BaPbSi2O6 (P21, monoclinic) was studied in DFT (r2SCAN), where its shear modulus equals 31 GPa and its Young's modulus equals 74 GPa.
The (113) surface of YUPd6 (P4/mmm) was studied in DFT (r2SCAN), where its work function equals 3.87 eV.
Cd4ZnSe5 (R3m) was studied in hybrid DFT (HSE06), where its calculated least direct gap equals 1.57 eV and its calculated band gap with spin-orbit coupling equals 1.43 eV.
The (1 1 0) facet of chalcopyrite silver gallium selenide (I-42d, tetragonal) (atoms: as cut, against: water) was studied in band alignment (HSE06, as a correction to r2SCAN+rVV10), where its margin for making hydrogen at pH 7 by HSE06 equals -0.16 eV, its margin for making oxygen at pH 7 by HSE06 equals 0.36 eV and its limiting margin for splitting neutral water by HSE06 equals -0.16 eV.